{"formula": "YScF6", "sg": "Fm-3m", "xc": "DFT-r2SCAN", "density [g/cm^3]": 2.79, "ΔE vs. competing phases [meV per atom]": 53, "cohesive energy (E_coh) [eV atom⁻¹]": 6.00}
{"formula": "Fe2UO6", "sg": "P-31m", "xc": "r2SCAN+U", "density [g/cm^3]": 7.12, "ΔE vs. competing phases [meV per atom]": 22}
{"formula": "Nowotny–Juza lithium zinc nitride", "xc": "DFT-r2SCAN", "density [g/cm^3]": 4.98, "ΔE vs. competing phases [meV per atom]": -96, "cohesive energy (E_coh) [eV atom⁻¹]": 3.00, "lab value": "density = 4.61 g/cm³ (antifluorite type)"}
{"formula": "Sr2FeGaO5", "sg": "Ima2", "xc": "r2SCAN+U", "density [g/cm^3]": 5.21, "ΔE vs. competing phases [meV per atom]": 0}
{"formula": "monoclinic Lu2O3", "sg": "C2/m", "xc": "r2SCAN+rVV10", "density [g/cm^3]": 10.39, "cohesive energy (E_coh) [eV atom⁻¹]": 7.43, "lab value": "Lu2O3 (cubic, Ia-3): density = 9.481 g/cm³"}
{"formula": "Zr2TiMo3", "sg": "P6_3/mmc", "xc": "DFT-PBE", "density [g/cm^3]": 7.80, "ΔE vs. competing phases [meV per atom]": -31, "cohesive energy (E_coh) [eV atom⁻¹]": 6.23, "total DOS at the Fermi energy [per eV per atom]": 0.81}
{"formula": "MnRhPd", "sg": "I4mm", "xc": "DFT-r2SCAN", "density [g/cm^3]": 10.32, "ΔE vs. competing phases [meV per atom]": 90, "cohesive energy (E_coh) [eV atom⁻¹]": 4.54, "total DOS at the Fermi energy [per eV per atom]": 1.00}
{"formula": "RbCrO2", "sg": "R-3m", "xc": "r2SCAN+U", "density [g/cm^3]": 5.40}